At the r²SCAN with semicore states level, a Zn atom (bonded to 5 O at 1.94 to 2.20 Å) in In-Ga-Zn oxide (amorphous, 4:1:1 metal atomic ratio) (defect-free, quenched sample 5) (remark: such values missed their lab check; a learned potential made the glass) shows an electric quadrupole interaction constant C_Q(⁶⁷Zn) of 19.4 MHz.